amorphous Ga-Zn oxide (Ga:Zn = 2:1), O atom (bonded to 2 Ga and 1 Zn; 2.58 Å from the defect) at an O vacancy (charge +2; the missing O was bonded to 2 Ga and 1 Zn; nearest metals Zn at 1.8 Å, Ga at 2.1 Å, Ga at 2.6 Å, Zn at 3.0 Å and Ga at 3.3 Å) by HSE06 on r2SCAN geometries (remark: such values missed their lab check; a learned potential made the glass) -> electric quadrupole coupling constant C_Q of the O-17 nucleus 6.49 MHz
amorphous In-Zn mixed oxide with a molar In-to-Zn ratio of 1:1, O atom (bonded to 1 In and 3 Zn at 1.89 to 2.21 Å), pristine structure from quench run 5 by LAK on r2SCAN geometries (remark: such values missed their lab check; a learned potential made the glass) -> electric quadrupole coupling constant C_Q of the O-17 nucleus 2.19 MHz
amorphous In-Ga-Zn oxide (In:Ga:Zn = 3:1:1), O atom (bonded to 2 In and 1 Zn; 3.55 Å from the defect) at interstitial H (charge +1; as a hydroxyl; nearest metals Ga at 2.4 Å, Zn at 2.4 Å, Zn at 2.7 Å, In at 3.0 Å and In at 3.2 Å) by DFT-r2SCAN (remark: such values missed their lab check; a learned potential made the glass; the sign means little, as η is near 1) -> electric quadrupole coupling constant C_Q of the O-17 nucleus 4.66 MHz, quadrupole asymmetry parameter η 0.92
amorphous 2:1:3 indium-gallium-zinc oxide, O atom (bonded to 3 Zn at 1.89 to 1.91 Å), pristine structure from quench run 7 by LAK on r2SCAN geometries (remark: such values missed their lab check; a learned potential made the glass) -> electric quadrupole coupling constant C_Q of the O-17 nucleus 4.20 MHz
amorphous Ga-Zn mixed oxide with a molar Ga-to-Zn ratio of 1:2, O atom (bonded to 1 Ga and 2 Zn at 1.81 to 1.90 Å) (the lower in coupling of 2 such), pristine structure from quench run 7 by r2SCAN with semicore states (remark: such values missed their lab check; a learned potential made the glass) -> electric quadrupole coupling constant C_Q of the O-17 nucleus 4.89 MHz
amorphous 5:1:6 indium-gallium-zinc oxide, O atom (bonded to 2 In, 1 Ga and 1 Zn; to 3 In and 1 Zn without the defect; 3.62 Å from the defect) at interstitial H (charge +1; as a hydroxyl; nearest metals Ga at 2.4 Å, In at 2.6 Å, Zn at 2.9 Å, In at 3.1 Å and In at 3.2 Å) by DFT-r2SCAN (remark: such values missed their lab check; a learned potential made the glass) -> electric quadrupole coupling constant C_Q of the O-17 nucleus 2.53 MHz, quadrupole asymmetry parameter η 0.85
amorphous In-Ga oxide (In:Ga = 1:1), O atom (bonded to 2 In and 2 Ga; to 1 In and 2 Ga without the defect; 3.43 Å from the defect) at interstitial H (charge -1; as a hydroxyl; nearest metals Ga at 2.3 Å, Ga at 2.6 Å, In at 2.6 Å, In at 2.9 Å and Ga at 3.1 Å) by DFT-r2SCAN (remark: such values missed their lab check; a learned potential made the glass; metals trap two of the electrons, and in HSE06 such forms are almost never as stable as charge +1; includes a lasting rearrangement of the glass; the sign means little, as η is near 1) -> electric quadrupole coupling constant C_Q of the O-17 nucleus -4.18 MHz, quadrupole asymmetry parameter η 0.97
amorphous Ga-Zn mixed oxide with a molar Ga-to-Zn ratio of 5:1, O atom (bonded to 3 Ga; 4.00 Å from the defect) at an O vacancy with one H 3.9 Å away (charge +1; as H on metal; the missing O was bonded to 3 Ga; the metals nearest to the vacant site are Ga at 1.8 Å, Ga at 2.1 Å, Ga at 2.4 Å, Ga at 2.9 Å and Ga at 3.2 Å) by DFT-r2SCAN (remark: such values missed their lab check; a learned potential made the glass) -> electric quadrupole coupling constant C_Q of the O-17 nucleus -4.72 MHz, quadrupole asymmetry parameter η 0.57